First-principles data

formula, space group, system, theory, remark, defect formation energy [eV]
ordered In0.625Ga0.375Te0.375Se0.625, "P1, #1", "neutral Te vacancy defect (VTe) (site 3 of 3), 32-atom cell, chemical potentials of the pure elements", rVV10, -, 1.7
HfTa2Nb5N8, P1, "neutral N vacancy (site 7 of 8), 32-atom cell, from the pure elements", r2SCAN+SOC, doubtful: it includes the strain energy of another functional's geometry, 3.3
SnSi7C8, C2, "neutral C interstitial, 48-atom cell, from the pure elements", DFT-LDA, doubtful: it includes the strain energy of another functional's geometry, 5.7
cubic NpPd3, -, "neutral Pd interstitial (Pd_i), supercell size: 32 atoms, chemical potential limit: Pd-rich", DFT-LDA, doubtful: it includes the strain energy of another functional's geometry, 1.2
ordered InP0.5Sb0.5, "P-1, #2", "neutral P vacancy defect (VP) (5-fold site), 36-atom cell, chemical potentials of the pure elements", HSE06 hybrid DFT, doubtful: it includes the strain energy of another functional's geometry, 0.9
SnPtO4, P2/m, "neutral Sn-on-Pt antisite, 24-atom cell, from the pure elements", SOGGA, doubtful: it includes the strain energy of another functional's geometry, -3.7
ZrPd2, "I4/mmm, #139", "neutral Zr antisite on the Pd site (ZrPd), supercell size: 27 atoms, chemical potential limit: Zr-rich", r2SCAN meta-GGA, -, 0.4
ordered Zr0.4Ti0.6N, "Immm, #71", "neutral B at an interstitial site (B_i), 50-atom cell, chemical potentials of the pure elements", optPBE-vdW, doubtful: it includes the strain energy of another functional's geometry, 4.1